Computed values

| Formula | Space group | Theory | Real relative permittivity (n² − k²) at 633 nm | ε_2 at 633 nm |
|---|---|---|---|---|
| HgCdTeSe | R3m | r²SCAN+rVV10 | 11 | 4.0 |
| orthorhombic La₃Rh₄Sn₄ | Immm | r²SCAN | 1.0 | 19 |
| triclinic Pd₂Cu₂Au₅ | P-1 | r²SCAN | -8.6 | 14 |
| orthorhombic La₂RuSn₄ | Amm2 | r²SCAN | 3.0 | 19 |
| rhombohedral V₃W₃Ge₂ | R32 | r²SCAN | 6.3 | 35 |
| tetragonal CaY₂Bi₂ | P4/mbm | r²SCAN+rVV10 | 6.7 | 12 |
| orthorhombic La₂Au₃Ga₂ | Cmcm | r²SCAN | -3.3 | 20 |
| orthorhombic Y₆Ir₂Sn | Immm | r²SCAN | 1.2 | 19 |
| LaMgAu2Al2 | P-3m1 | r²SCAN | -0.93 | 13 |
| Ra2Yb(BO3)2 | C2/m | r²SCAN | 3.4 | 1.3 |
| ZnGa3Al4 | Imm2 | r²SCAN | -53 | 28 |
| monoclinic Ca₃Pt₃Ge | C2/m | r²SCAN | -2.3 | 13 |
| tetragonal MgGaAl₂ | P4/mmm | r²SCAN | -55 | 36 |
| tetragonal YPt₉In₂ | P4/mmm | r²SCAN | 2.4 | 35 |
| orthorhombic Ba₃Au₄In₄ | Immm | r²SCAN | -0.98 | 16 |
| Rh2MnGe | P4/mmm | r²SCAN | 4.2 | 17 |
| In5Ga5Sn | P-6m2 | r²SCAN | -45 | 25 |
| monoclinic Ba₂AuGa | P2₁/m | r²SCAN | -1.9 | 13 |
| monoclinic Y₃NiPd₂ | P2₁/m | r²SCAN | -3.2 | 16 |
| rhombohedral Fe₃Pt | R-3m | r²SCAN | -4.0 | 19 |
| Sr2Ni4GeSi | P-3m1 | r²SCAN | -1.0 | 10 |
| Pd8In2Ga | Immm | r²SCAN | -9.1 | 17 |
| monoclinic TiPt₃Al | C2/c | r²SCAN | 3.3 | 27 |
| tetragonal BaPdSn₂Si | I4mm | r²SCAN | 5.7 | 20 |